First-principles data

Calculations on an O atom (bonded to 2 In and 2 Ga at 1.87 to 2.47 Å) in In-Ga-Zn oxide (amorphous, 4:2:3 metal atomic ratio) (defect-free, quenched sample 3) with r²SCAN with semicore states (remark: such values missed their lab check; a learned potential made the glass) yield a quadrupole coupling C_Q of ¹⁷O of -2.71 MHz.

With PBEsol ΔSCF on r²SCAN+rVV10 geometries, we obtain for a Y atom (bonded to 15 C, and to O of the surface) of intact adsorbed YCp3 on OH-terminated α-cristobalite SiO<sub>2</sub>(101) bearing 4.9 single Si–OH groups per square nanometer (coverage 0.61 per nm²) (remark: not checked against measurements; less sure for a transition metal in a compound) a core-level Y 3d5/2 binding-energy shift (relative to Y bonded to 15 C in gaseous YCp3) of -0.58 eV.

Calculations on the reaction WCl5 → WCl4* + Cl* on a-Al<sub>2</sub>O<sub>3</sub> with a surface OH coverage of 7.2 per nm² (1.11 nm² cell) with optB88-vdW//r²SCAN+rVV10 (remark: r2SCAN+rVV10 missed its lab check on barriers; a higher saddle may lie on the way; an unconfirmed saddle; includes a surface proton's move; one patch of a glass that a learned potential made; other bonds change too; the adsorbed molecule has a nearly broken bond; the slab has a lower form) yield an activation barrier (from the adsorbed state) of 0.49 eV.

Calculations on a substitutional nitrogen impurity (N_O) in amorphous InGaZnO<sub>4</sub> (mean over 3 sites with 2 Ga + 1 Zn around the replaced O) with HSE06 hybrid DFT (remark: a learned potential made the glass; not checked against measurements, and a related check on crystals missed; a single hole may be bound too weakly) yield an effective correlation energy U of 0.18 eV.

With PBEsol on rescaled r²SCAN geometries, we obtain for a freestanding NW (wire axis ∥ [2-1-10], D = 1.09 nm) of WC (tungsten carbide) (P-6m2, No. 187) (26 atoms per repeat, as W13C13) (remark: not checked against measurements) an excess energy over the bulk crystal (0 K) of 1.027 eV/atom and an excess energy per nominal surface area (0 K) of 4.33 J/m².

Calculations on self-adsorbed atomic W on W(110) (1.14 nm² cell) with r²SCAN+rVV10//rev-vdW-DF2 (remark: not checked against measurements; a forced packing, past saturation) yield a mean formation energy per adsorbate (15.8 per nm², against W(s)) of 0.64 eV.

With rev-vdW-DF2//r²SCAN+rVV10, we obtain for the reaction CuCl2(N2H4)* → CuCl2(N2H4)(g) at the added Cu atom (originally bonded to 3 Cu) on adatom-bearing Cu(111) (1.37 nm² cell) (remark: not checked against measurements) a desorption energy of the etch product of 2.81 eV.

With r²SCAN+rVV10//rev-vdW-DF2, we obtain for the reaction Ru(acac)2(CO)* → Ru(acac)2* + CO* on Ru/Si-terminated CsCl-type RuSi(110) (acac: acetylacetonate) (remark: the same calculation in rev-vdW-DF2 missed its lab check) an activation barrier from the adsorbed reactant of 1.22 eV.

With ωB97M-V//r²SCAN+rVV10, we obtain for the etch step (*Si)SiCl3 → *SiCl + SiCl2(g) (SiCl2 leaving; once the site has reacted with 2 Cl2) on Si(100)-(2×1), with one Cl on each dimer atom (1.18 nm² cell) (remark: r2SCAN+rVV10 missed its lab check on desorption; includes the strain of a crowded layer) a reaction energy (to the separated products) of 0.73 eV and a desorption energy of the gaseous product of 0.16 eV.

Calculations on the isolated neutral Sr–Te diatomic system (lowest electronic state found, spin-unrestricted) with scalar-relativistic r²SCAN yield a net number of unpaired spins (1.4 Å apart) of 2, a net number of unpaired spins (1.5 Å apart) of 0.00, a net number of unpaired spins (1.6 Å apart) of 0.00, a net number of unpaired spins (1.8 Å apart) of 0.00, a net number of unpaired spins (2 Å apart) of 0.00 and a net number of unpaired spins (2.2 Å apart) of 0.00.

Calculations on a free-standing (011) film of 12 cation layers cut from monoclinic (P21/c) HfO2 (bare) with r²SCAN+rVV10 (remark: not checked against measurements; the k-mesh can miss a band edge) yield an ionisation energy (mean of both faces) of 6.34 eV, an electron affinity (mean of both faces) of 1.85 eV and a calculated band gap (counting any surface states) of 4.5 eV.

With ωB97X-D3(BJ), we obtain for the gas-phase silylation WH2Cp2 + Si2H6 → WH(SiH3)Cp2 + SiH4 a reaction entropy at 298 K and 1 bar of -18.5 J/(mol K) and a zero-point contribution to the reaction enthalpy of 0.5 kJ/mol.

With optB86b-vdW on r²SCAN geometries, we obtain for Ru impurity in Mo<sub>2</sub>N (dimolybdenum nitride) (I4<sub>1</sub>/amd, No. 141) (rich limits set by the pure elements or spontaneous vacancies, ignoring other compounds) (remark: the same calculation in r2SCAN missed its lab check; the host's order may not be its lowest; the perfect host can distort, which makes this less sure; may not be converged with the cell's size; this route is in doubt) an equilibrium activation energy of diffusion by Mo vacancies, from its most stable site (Mo-rich) of 2.51 eV and an equilibrium activation energy of diffusion by Mo vacancies, from its most stable site (N-rich) of 2.26 eV.

With PBE0-D3(BJ)//ωB97X-D3(BJ), we obtain for the gas-phase DEA reaction GeH<sub>2</sub>(C<sub>2</sub>H<sub>4</sub>) + e⁻ → GeH(C<sub>2</sub>H<sub>4</sub>)⁻ + H (remark: not checked against measurements) a thermochemical threshold energy at 0 K of 1.28 eV.

Calculations on the fcc Al(111) / ~10 Å melt-quenched TaN / fcc Al(111) junction (the lowest in energy of 3 small samples, listed from the bottom up, close-packed rows parallel, the two leads twinned) with r2SCAN meta-GGA (remark: this method missed its lab check; a learned potential made the glass; the film is partly ordered; the parted faces rebuild) yield a relaxed work of separation (at the weakest rigid cut) of 1.48 J/m².

With scalar-relativistic ωB97M-V, we obtain for the isolated neutral N–Ag diatomic system (lowest electronic state found, head-on collision, by centre-of-mass energy) (remark: not checked against measurements) a distance of closest approach (at 1 eV) of 1.598 Å, a distance of closest approach (at 3 eV) of 1.485 Å, a distance of closest approach (at 10 eV) of 1.293 Å, a distance of closest approach (at 30 eV) of 1.078 Å, a distance of closest approach (at 100 eV) of 0.836 Å and a distance of closest approach (at 300 eV) of 0.637 Å.